aqueous species Ag(C3H4N2)(H2O)3⁺, roughly tetrahedral, singlet, ligand bound by 1 ring N, protonated at ring N; ligand, in any protonation state: pyrazole
functional: ωB97M-V/SMD//B3LYP-D4 with no outer waters
intrinsic atomic orbital charge on Ag: 0.73 e
intrinsic atomic orbital charge on the pyrazole ligand: 0.13 e
mean intrinsic atomic orbital charge per water ligand: 0.05 e
intrinsic atomic orbital charge on the most positive H: 0.423 e

aqueous species Ag(C3H4N2)(H2O)2⁺, T-shaped, singlet, ligand bound by 1 ring N, protonated at ring N; ligand, in any protonation state: imidazole
functional: ωB97M-V/SMD//B3LYP-D4 with no outer waters
intrinsic atomic orbital charge on Ag: 0.71 e
intrinsic atomic orbital charge on the imidazole ligand: 0.17 e
mean intrinsic atomic orbital charge per water ligand: 0.06 e
intrinsic atomic orbital charge on the most positive H: 0.436 e

neutral complex [Ag(C3H4N2)(OH)] in water, linear, singlet, ligand bound by 1 ring N, protonated at ring N; ligand, in any protonation state: pyrazole
functional: ωB97M-V/SMD//B3LYP-D4 with no outer waters
intrinsic atomic orbital charge on Ag: 0.65 e
intrinsic atomic orbital charge on the pyrazole ligand: 0.16 e
intrinsic atomic orbital charge on the hydroxide ligand: -0.80 e
intrinsic atomic orbital charge on the most positive H: 0.377 e

aqueous species Ag(C2H7NO)(H2O)⁺, distorted T-shaped, singlet, ligand bound by 1 alcohol OH and 1 amine N, protonated at coordinated alcohol O; ligand, in any protonation state: ethanolamine
functional: ωB97M-V/SMD//B3LYP-D4 with no outer waters
intrinsic atomic orbital charge on Ag: 0.71 e
intrinsic atomic orbital charge on the ethanolamine ligand: 0.19 e
intrinsic atomic orbital charge on the water ligand: 0.10 e
intrinsic atomic orbital charge on the most positive H: 0.437 e